Compound & Symmetry & System & Theory & Remark & Result \\
\hline
ordered MoTa$_{0.5}$Nb$_{0.5}$As$_3$ & Cm, No. 8 & pressure: 6 GPa & HSE06 & - & electronic density of states near the Fermi level (within about 0.2 eV) 0.296 states/eV per atom \\
CoCu4Al2 & I4mm & - & HSE06 & - & electronic density of states near the Fermi level (within about 0.2 eV) 0.307 states/eV per atom; spin polarisation near the Fermi level -10.35 %; max. atomic spin moment m$_s$ 2.178 μB \\
LaIrPdSb$_2$ & P4/nmm, No. 129 & - & LDA & - & electronic density of states near the Fermi level (within about 0.2 eV) 0.426 states/eV per atom \\
BaLaFe$_2$O$_5$ & P4/mmm, No. 123 & FM & HSE06 & - & electronic density of states near the Fermi level (within about 0.2 eV) 0.029 states/eV per atom; spin polarisation near the Fermi level -100 %; max. atomic spin moment m$_s$ 4.013 μB \\
TiPdAu & I4mm, No. 107 & - & SOGGA & - & electronic density of states near the Fermi level (within about 0.2 eV) 0.501 states/eV per atom; mean carrier speed at the Fermi energy 3.702 10⁵ m/s; modulus of rigidity (Hill average) 54.34 GPa; Hill Young's modulus E$_H$ 149.0 GPa; c$_{11}$ 218.0 GPa; c$_{12}$ 202.4 GPa \\
beta-Sn & I4$_1$/amd, No. 141 & +6.75% shear, axes [110] and [001] & LDA & - & electronic density of states near the Fermi level (within about 0.2 eV) 0.508 states/eV per atom; mean carrier speed at the Fermi energy 12.09 10⁵ m/s; E$_{strain}$ 8.566 meV atom⁻¹; shear stress τ 1.486 GPa \\
Cu8Co & I4/mmm & - & r²SCAN & - & electronic density of states near the Fermi level (within about 0.2 eV) 0.363 states/eV per atom; spin polarisation near the Fermi level -18.94 %; max. atomic spin moment m$_s$ 1.880 μB \\
Hf4ZrN4 & I4/m & -1.5% biaxial strain in the (001) plane & r²SCAN & doubtful: the average over energy may be far from the value at the Fermi level itself, and can even change the other way & electronic density of states near the Fermi level (within about 0.2 eV) 0.422 states/eV per atom \\
Ti2Pt3Ni3 & Pmmm & +1% uniaxial strain along [010] & LDA & doubtful: the average over energy may be far from the value at the Fermi level itself, and can even change the other way & electronic density of states near the Fermi level (within about 0.2 eV) 0.353 states/eV per atom \\
Ti$_2$MoGe$_6$ & C222, No. 21 & - & r2SCAN+D3(BJ) & - & electronic density of states near the Fermi level (within about 0.2 eV) 0.304 states/eV per atom \\
B19 VPt & - & - & r²SCAN & - & electronic density of states near the Fermi level (within about 0.2 eV) 0.969 states/eV per atom; mean carrier speed at the Fermi energy 3.252 10⁵ m/s \\
CaFe$_2$Si$_2$ & I4/mmm, No. 139 & - & SOGGA11 & - & electronic density of states near the Fermi level (within about 0.2 eV) 0.996 states/eV per atom; spin polarisation near the Fermi level -36.56 %; max. atomic spin moment m$_s$ 0.576 μB; magnetocrystalline anisotropy per atom (positive favours an easy axis over an easy plane) -0.003 meV atom⁻¹; magnetocrystalline anisotropy energy per unit volume (positive values favor an easy axis) -0.030 MJ/m³; orbital magnetic moment μ$_L$ of the most magnetic species 0.015 μB \\
TiV$_2$W & Immm, No. 71 & (100) plane strained biaxially by -1% & HSE12s & - & electronic density of states near the Fermi level (within about 0.2 eV) 1.092 states/eV per atom; mean carrier speed at the Fermi energy 3.513 10⁵ m/s; E$_{strain}$ 2.552 meV atom⁻¹; average in-plane normal stress (+ tensile, − compressive) -2.274 GPa \\
Mg3Pd4Al & I4/mmm & - & r²SCAN & - & electronic density of states near the Fermi level (within about 0.2 eV) 0.369 states/eV per atom \\
HfTiP & P$\bar{6}$2m, No. 189 & +1% [11$\bar{2}$0] uniaxial strain, lateral dimensions fixed & WC & - & electronic density of states near the Fermi level (within about 0.2 eV) 0.928 states/eV per atom \\
LaPd & P63/mmc & - & HSE12s+SOC & - & electronic density of states near the Fermi level (within about 0.2 eV) 0.618 states/eV per atom; mean carrier speed at the Fermi energy 4.899 10⁵ m/s \\
NbCo$_4$Al$_3$ & I4/mmm, No. 139 & (001) plane strained biaxially by +2% & r²SCAN & - & electronic density of states near the Fermi level (within about 0.2 eV) 0.341 states/eV per atom; spin polarisation near the Fermi level 44.81 %; max. atomic spin moment m$_s$ 0.776 μB; average in-plane normal stress (+ tensile, − compressive) 6.386 GPa \\
NiOBr & Pmmn & - & rVV10 & - & electronic density of states near the Fermi level (within about 0.2 eV) 0.557 states/eV per atom; spin polarisation near the Fermi level 35.04 %; modulus of rigidity (Hill average) 24.52 GPa; Hill Young's modulus E$_H$ 63.56 GPa; max. atomic spin moment m$_s$ 0.678 μB; Poisson's ratio (Hill) 0.296 \\
TaPtSe$_3$Te & Cm, No. 8 & (100) plane strained biaxially by -2% & rev-vdW-DF2 & - & electronic density of states near the Fermi level (within about 0.2 eV) 0.579 states/eV per atom; E$_{strain}$ 7.266 meV atom⁻¹; average in-plane normal stress (+ tensile, − compressive) -2.551 GPa \\
Zr4P3O & Cmmm & - & LDA & - & electronic density of states near the Fermi level (within about 0.2 eV) 0.499 states/eV per atom \\
Ba$_4$Ga$_3$Ge & Pmm2, No. 25 & - & LDA & - & electronic density of states near the Fermi level (within about 0.2 eV) 1.057 states/eV per atom \\
Pt$_3$CuAl$_2$ & P3m1, No. 156 & using the Ni$_3$CuAl$_2$ cell parameters & HSE06 & - & electronic density of states near the Fermi level (within about 0.2 eV) 0.309 states/eV per atom \\
Ca$_2$Co$_2$SiN & Immm, No. 71 & (010) plane strained biaxially by -1.5% & MS1 & - & electronic density of states near the Fermi level (within about 0.2 eV) 0.463 states/eV per atom \\
CrTiCl$_5$ & Immm, No. 71 & - & r²SCAN & - & electronic density of states near the Fermi level (within about 0.2 eV) 0.443 states/eV per atom; spin polarisation near the Fermi level 100 % \\
SrLa$_2$TaO$_6$ & R$\bar{3}$, No. 148 & using the SrLa$_2$RuO$_6$ cell parameters & LAK & - & electronic density of states near the Fermi level (within about 0.2 eV) 0.466 states/eV per atom \\
Hf2TiGe2 & P4/mbm & - & r²SCAN & - & electronic density of states near the Fermi level (within about 0.2 eV) 0.721 states/eV per atom \\
SrTaO$_3$ & I4/mcm, No. 140 & uniaxially strained by +1.5% along [110] & WC & - & electronic density of states near the Fermi level (within about 0.2 eV) 0.242 states/eV per atom \\
Y$_2$AuAg$_3$ & P4mm, No. 99 & - & HSE12 & - & electronic density of states near the Fermi level (within about 0.2 eV) 0.247 states/eV per atom \\
Al$_3$As$_2$Se & P$\bar{3}$m1, No. 164 & - & vdW-DF-cx & - & electronic density of states near the Fermi level (within about 0.2 eV) 0.164 states/eV per atom \\
V2CAs2 & R-3m & -0.75% biaxial strain in the (0001) plane & r2SCAN+D3(BJ) & doubtful: the average over energy may be far from the value at the Fermi level itself, and can even change the other way & electronic density of states near the Fermi level (within about 0.2 eV) 0.681 states/eV per atom \\
Sr$_2$ZrTaO$_6$ & Fm$\bar{3}$m, No. 225 & uniaxially strained by -1.5% along [110] & WC & - & electronic density of states near the Fermi level (within about 0.2 eV) 0.192 states/eV per atom \\
Rh$_7$Zn & Fm$\bar{3}$m, No. 225 & - & BLYP & - & electronic density of states near the Fermi level (within about 0.2 eV) 1.163 states/eV per atom \\